When NbPd6Sn (space group P4/mmm, no. 123) is calculated with r2SCAN meta-GGA, the DOS(E_F) is 0.51 per eV per atom.
When tetragonal Mo5Si3 (space group I4/mcm) is calculated with r2SCAN meta-GGA, the wavelength of the reflectance dip is 540 nm and the dip reflectance is 52 %.
We ran r2SCAN+U+rVV10 on Ba2MnBr6 (space group P2_1/c, no. 14) and found that its T_N is 2.3 K, its mean-field ordering temperature is 3.1 K, its Weiss temperature θ_W is -3.8 K, its magnon bandwidth W is 0.37 meV, its maximum magnon velocity is 0.27 km/s and its slowest magnon speed is 0.16 km/s.
When Ti2CAs (space group R3m, no. 160) is calculated with r2SCAN meta-GGA, the mean Bader charge on titanium atoms is 1.56 e, the mean Bader charge on carbon atoms is -2.01 e and the mean Bader charge on arsenic atoms is -1.10 e.
When C12H8N2O6S (space group Pmn2_1, no. 31) is calculated with r2SCAN+rVV10, the distance between the nearest carbon and hydrogen atoms is 1.08 Å, the distance between the nearest oxygen and nitrogen atoms is 1.23 Å, the minimum C–C interatomic distance is 1.39 Å and the distance between the nearest oxygen and sulfur atoms is 1.44 Å.
We ran r2SCAN+rVV10 on Cs3Cd2Br3Cl4 (space group Immm, no. 71) and found that its calculated smallest valence-to-conduction band separation at the same k-point is 2.83 eV.
When TiNi2Zn3 (space group Fd-3m, no. 227) is calculated with r2SCAN meta-GGA, the elastic stiffness C11 is 186 GPa, the elastic stiffness C12 is 98.8 GPa and the elastic stiffness C44 is 48.9 GPa.
When La3Cu4Ga4 (space group Immm, no. 71) is calculated with r2SCAN meta-GGA, the volume per atom is 20.7 A^3/atom.